DFT results

YHfAl₆ (P-6m2, No. 187) by r2SCAN meta-GGA → energy of formation -0.39 eV per atom
ordered Rb₀.₅Na₀.₅ZnP (P4mm, No. 99) by PET-OMat-S (machine-learned potential) → lowest optical phonon at the zone centre (negative if imaginary) 68.98 cm⁻¹
CV₂ (P-3m1, No. 164), uniaxially strained by +2% along [0001] by GFN1-xTB (tight binding) → energy relative to the unstrained cell 3.165 meV/atom, uniaxial stress, positive in tension 3.556 GPa
SrMgZn (P4/nmm, No. 129) by r2SCAN meta-GGA → lattice constant a 4.570 Å, lattice constant c 8.061 Å, density 3.497 g/cm³, mean distance to the nearest neighbour 3.050 Å
MgHfAgZn (F-43m) by revTPSS → energy of formation -0.10 eV per atom
Au₂SiBi₂ (P2₁/m, No. 11) by PET-OMAD-S (machine-learned potential) → energy of formation 0.06 eV per atom
Al₃P₂As (Imm2, No. 44) by PET-MAD-S 1.6+D3(BJ) (machine-learned potential) → elastic Debye temperature 477.6 K
GaS (P63/mmc), started as NiAs type by rev-vdW-DF2 → volume 18.4 Å³ per atom
In2Al3AsSb4 (R3m) by PET-OMAD-S (machine-learned potential) → volume 29.9 Å³ per atom
A15 Mo₃Sn (Pm-3n, No. 223) by HSE06 hybrid DFT → energy of formation 0.06 eV per atom
MgLa3N (Pm-3m), on the lattice of MgY3N by PBEsol+SOC → density of states within about 0.2 eV of the Fermi level 0.756 states/eV per atom
LaScP (I4/mmm) by DFT (PBEsol) → bulk modulus 75 GPa